tetragonal Sr<sub>2</sub>MgIr<sub>4</sub>Sb<sub>3</sub> [#115], Sn<sub>Sb</sub> (5-fold site), site fraction 1/12 / PET-MAD-S 1.6 (machine-learned potential) / substitutional energy: 0.21 eV
hexagonal Zr<sub>3</sub>O [#182], Pd<sub>Zr</sub>, site fraction 1/18 / PBEsol / substitutional energy: 0.52 eV
hexagonal magnesium diboride, Y<sub>Mg</sub>, site fraction 1/8 / PBEsol / substitutional energy: -1.37 eV
Rh2Cu5 [P-1], Zn substituting for Cu (next to 8 Cu and 4 Rh), 1 in 20 / r²SCAN / substitutional energy: -0.71 eV
monoclinic PdSnSe<sub>4</sub> [#12], As<sub>Se</sub> (next to 2 Pd and 1 Sn), site fraction 1/24 / r2SCAN+D3(BJ) / substitutional energy: 0.88 eV
B2 YbZn, Li<sub>Zn</sub>, site fraction 1/16 / HSE06 / substitutional energy: 0.44 eV
tetragonal Zr<sub>4</sub>ZnGa [#97], Sn<sub>Ga</sub>, site fraction 1/4 / HSE06 / substitutional energy: 0.09 eV
monoclinic ordered In<sub>0.25</sub>Ga<sub>0.375</sub>Al<sub>0.375</sub>P [#6], Si<sub>Al</sub> (site 2 of 3), site fraction 1/6 / PBEsol / substitutional energy: 1.63 eV